{"formula": "PrNi₅", "sg": "P6/mmm", "case": "+2.4% biaxial strain in the (0001) plane, other dimensions held", "xc": "DFT (PBEsol)", "mean in-plane stress σ∥ (positive = tensile) [GPa]": 5.957}
{"formula": "ordered Cu₂HgSi₀.₅Ge₀.₅S₂Se₂", "sg": "P1", "case": "-2.4% biaxial strain in the (010) plane, other dimensions held", "xc": "DFT (PBEsol)", "mean in-plane stress σ∥ (positive = tensile) [GPa]": -4.559}
{"formula": "Hf₅RhRu₄", "sg": "P4/mmm", "case": "-1% biaxial strain in the (001) plane", "xc": "r2SCAN meta-GGA", "mean in-plane stress σ∥ (positive = tensile) [GPa]": -4.310}
{"formula": "CdAl2O4", "sg": "P21/m", "case": "+2% biaxial strain in the (001) plane", "xc": "r2SCAN meta-GGA", "mean in-plane stress σ∥ (positive = tensile) [GPa]": 5.908}
{"formula": "ordered Ba₀.₅Sr₀.₅Ga₃Al₀.₅In₀.₅", "sg": "Imm2", "case": "-1% biaxial strain in the (010) plane", "xc": "DFT (PBEsol)", "mean in-plane stress σ∥ (positive = tensile) [GPa]": -0.756}
{"formula": "Cu₄AlGa₂BS₈", "sg": "C2", "case": "-1.5% biaxial strain in the (001) plane, other dimensions held", "xc": "DFT (PBEsol)", "mean in-plane stress σ∥ (positive = tensile) [GPa]": -3.601}
{"formula": "NpFe2Si2", "sg": "I4/mmm", "case": "+4.5% biaxial strain in the (001) plane", "xc": "DFT (PBEsol)", "remark": "doubtful", "mean in-plane stress σ∥ (positive = tensile) [GPa]": 13.17}
{"formula": "CoSn₄", "sg": "P4/nbm", "case": "+1% biaxial strain in the (001) plane", "xc": "DFT (PBEsol)", "mean in-plane stress σ∥ (positive = tensile) [GPa]": 1.776}
{"formula": "HgPb₃Se₂Te₂", "sg": "Cmmm", "case": "-1.2% biaxial strain in the (010) plane", "xc": "DFT (PBEsol)", "mean in-plane stress σ∥ (positive = tensile) [GPa]": -1.697}
{"formula": "Sn2Sb2Te3S2", "sg": "Cm", "case": "-1.5% biaxial strain in the (100) plane", "xc": "DFT-LDA", "mean in-plane stress σ∥ (positive = tensile) [GPa]": -1.835}
{"formula": "epsilon-Ag3Sn", "sg": "Pmmn", "case": "+2% biaxial strain in the (100) plane", "xc": "r2SCAN meta-GGA", "mean in-plane stress σ∥ (positive = tensile) [GPa]": 1.962}
{"formula": "Co₂PtNi", "sg": "Amm2", "case": "-4.5% biaxial strain in the (100) plane, other dimensions held", "xc": "DFT (PBEsol)", "remark": "doubtful", "mean in-plane stress σ∥ (positive = tensile) [GPa]": -34.37}
{"formula": "Sc₂ZnSb₄", "sg": "P4̄m2", "case": "-1.6% biaxial strain in the (001) plane", "xc": "r2SCAN meta-GGA", "mean in-plane stress σ∥ (positive = tensile) [GPa]": -2.186}
{"formula": "cobalt phosphoselenide (CoPSe)", "sg": "P2₁/c", "case": "+2.4% biaxial strain in the (100) plane", "xc": "r2SCAN meta-GGA", "mean in-plane stress σ∥ (positive = tensile) [GPa]": 7.710}
{"formula": "TaNbO₅", "sg": "Pm", "case": "+2.4% biaxial strain in the (001) plane", "xc": "r2SCAN meta-GGA", "mean in-plane stress σ∥ (positive = tensile) [GPa]": 11.05}
{"formula": "In6N4PAs", "sg": "P3m1", "case": "+2% biaxial strain in the (0001) plane", "xc": "mBEEF", "mean in-plane stress σ∥ (positive = tensile) [GPa]": 3.127}
{"formula": "La₅CoSn", "sg": "P4/mmm", "case": "-3.6% biaxial strain in the (001) plane", "xc": "DFT-LDA", "mean in-plane stress σ∥ (positive = tensile) [GPa]": -3.078}
{"formula": "Cu₆BiSbSe₈", "sg": "Amm2", "case": "+3.6% biaxial strain in the (001) plane, other dimensions held", "xc": "r2SCAN meta-GGA", "mean in-plane stress σ∥ (positive = tensile) [GPa]": 3.960}
{"formula": "Y₂ZrIr₃", "sg": "P4/mmm", "case": "-2% biaxial strain in the (001) plane", "xc": "DFT (PBEsol)", "mean in-plane stress σ∥ (positive = tensile) [GPa]": -5.322}
{"formula": "AuAgS₄", "sg": "P2/c", "case": "+3% biaxial strain in the (001) plane, other dimensions held", "xc": "r2SCAN meta-GGA", "mean in-plane stress σ∥ (positive = tensile) [GPa]": 2.418}
{"formula": "Ti₃AlN", "sg": "Pm3̄m", "case": "+3% biaxial strain in the (111) plane", "xc": "r2SCAN meta-GGA", "mean in-plane stress σ∥ (positive = tensile) [GPa]": 6.677}
{"formula": "ordered PuAs₀.₇₅P₀.₂₅", "sg": "Pm3̄m", "case": "+1% biaxial strain in the (001) plane", "xc": "r2SCAN meta-GGA", "mean in-plane stress σ∥ (positive = tensile) [GPa]": 1.942}
{"formula": "CoGaGe", "sg": "P4/nmm", "case": "+2.4% biaxial strain in the (001) plane, other dimensions held", "xc": "DFT (PBEsol)", "mean in-plane stress σ∥ (positive = tensile) [GPa]": 6.134}
{"formula": "ordered Hf₀.₅Zr₀.₅IrCoIn", "sg": "P4̄m2", "case": "-0.8% biaxial strain in the (001) plane", "xc": "DFT-LDA", "mean in-plane stress σ∥ (positive = tensile) [GPa]": -0.469}